First-principles data

Ga$_{4}$ZnNi (I4/mcm)
functional: DFT-r2SCAN
modulus of rigidity: 39 GPa
E: 104 GPa

RuK$_{2}$ONBr$_{5}$ (Pnma), point defect Va$_\text{Ru}^{0}$
functional: r2SCAN+rVV10
net magnetic moment of the vacancy supercell relative to the pristine supercell: 0.00 μB